First-principles data

Q: What does rSCAN give for ordered Sn0.25Si0.75O2 (C2)?
A: The calculated band gap E_g is 4.07 eV.

Task: estimate the GGA-PBEsol result for Al2NiRu (P4/mmm) (biaxially strained by -1% in the (001) plane).
Answer: a-axis lattice constant 2.942 Å, cell length c 5.721 Å, density ρ 7.169 g/cm³, average nearest-neighbor distance ⟨d_NN⟩ 2.522 Å, distance from ruthenium to the closest atom in its first coordination shell 2.530 Å and maximum distance from Ru to its first-shell neighbors 2.942 Å

Q: What does GLLB-SC give for GaAlO3 (R3c) (+1% strain applied along the [0001] axis)?
A: The effective mass of electrons is 0.38 m_0.

Task: estimate the GGA-PBEsol result for a two-dimensional structure of SnZrS4 (+3% in-plane uniaxial strain perpendicular to the shortest lattice vector) (remark: doubtful).
Answer: softest optical mode frequency at q = 0 (negative if unstable) 25.01 cm⁻¹

Task: estimate the DFT-LDA result for Hf2ZrS6 (C2/m) (-1.5% biaxial strain in the (001) plane).
Answer: calculated band gap E_g 0.52 eV

Q: What does SevenNet-l3i5 (machine-learned potential) give for NiPt5Ge2Si2 (Cm) (biaxially strained by -1% in the (001) plane)?
A: The cell volume per atom is 15.3 A^3/atom.

Q: What does GGA-PBEsol give for ordered Si1.5Ge1.5N4 (R3) (+4.5% strain along [0001], no Poisson relaxation)?
A: The calculated band gap E_g is 2.26 eV.

Task: estimate the r2SCAN meta-GGA result for PtSnS4 (P3m1).
Answer: harmonic average of the effective mass of holes over crystal directions 1.312 m_0

Task: estimate the PET-OMat-S (machine-learned potential) result for AuCu2I3 (P3m1) (-1.2% uniaxial strain along [11-20]).
Answer: cell volume per atom 29.9 A^3/atom

Task: estimate the GGA-PBEsol result for ordered CuInS1.5Se0.5 (C2) (-0.5% strain applied along the [010] axis).
Answer: energy relative to the unstrained structure 0.069 meV/atom and uniaxial tensile stress (negative in compression) -0.209 GPa

Task: estimate the GGA-PBE result for Pd2NdAs2 (I4/mmm).
Answer: cell volume per atom 19.6 A^3/atom

Task: estimate the GGA-PBE result for lanthanum monotelluride (Fm-3m) (with the lattice vectors of YTe).
Answer: bulk modulus K 103 GPa
Measurements on unstrained LaTe (Fm-3m) find a bulk modulus of 60.6 GPa.

Q: What does GGA-PBE give for Sn3Ge4C (P3m1) (-2.25% biaxial strain in the (10-10) plane, other dimensions held) (remark: doubtful)?
A: The density of states within about 0.2 eV of the Fermi energy is 0.115 states/eV per atom.

Task: estimate the revPBE result for half-Heusler titanium cobalt antimonide (biaxially strained by -3% in the (111) plane) (remark: doubtful).
Answer: mean in-plane stress σ_∥ (positive = tensile) -7.788 GPa

Task: estimate the r2SCAN meta-GGA result for ordered Al0.2Sc0.8N (R-3m).
Answer: a-axis lattice constant 3.125 Å, cell length c 38.14 Å, density ρ 4.275 g/cm³, average nearest-neighbor distance ⟨d_NN⟩ 2.198 Å, distance from aluminum to the closest atom in its first coordination shell 2.126 Å and maximum distance from Al to its first-shell neighbors 2.126 Å

Task: estimate the PET-MAD-S 1.6 (machine-learned potential) result for ordered Ge0.4Si0.6 (C2/m) (biaxially strained by -1% in the (001) plane).
Answer: energy relative to the unstrained structure 1.984 meV/atom and mean in-plane stress σ_∥ (positive = tensile) -1.559 GPa

Task: estimate the GGA-PBEsol result for a sheet of Ti4SeS7 (+1.5% uniaxial strain along a shortest lattice vector) (remark: doubtful: the gap is so narrow that the bands may be crossed or inverted).
Answer: calculated smallest valence-to-conduction band gap at the same k-point 0.040 eV

Q: What does rigid-ion Morse (force field) give for ordered Mg0.5Zn0.5O (P3m1) (P3m1 ordered phase, 17% dissimilar pairs)?
A: The cell volume per atom is 11.9 A^3/atom.

Task: estimate the optB88-vdW result for HfMoP2 (P-3m1) (+3.6% strain applied along the [11-20] axis).
Answer: density of states within about 0.2 eV of the Fermi energy 0.484 states/eV per atom, energy relative to the unstrained structure 11.00 meV/atom and uniaxial tensile stress (negative in compression) 5.744 GPa

Task: estimate the GGA-PBEsol result for ZnPb3 (P63/mmc).
Answer: cell volume per atom 26.8 A^3/atom

Task: estimate the GGA-PBEsol result for silicon carbide (P3m1) (+3% strain applied along the [0001] axis).
Answer: ε(0) 10.7
In the lab, unstrained SiC (6H, P63mc) shows a static permittivity of 9.66 (300 K).

Q: What does GGA-PBEsol give for a two-dimensional structure of HSnPSe3?
A: The thickness d from the bottommost to the topmost atom is 5.418 Å, the a-axis lattice constant is 4.361 Å, the b is 9.890 Å and the average first-shell bond length around the Se site is 2.200 Å.

Task: estimate the MACE-MPA-0 (machine-learned potential) result for K2NiF4-type RuBa2O4 (I4/mmm) (+2% strain along [100], no Poisson relaxation).
Answer: energy relative to the unstrained structure 2.536 meV/atom and uniaxial tensile stress (negative in compression) 2.488 GPa

Q: What does GGA-PBE give for Hf2InC MAX phase (P63/mmc) (+1.2% uniaxial strain along [1-100])?
A: The average transverse strain is -0.228 %.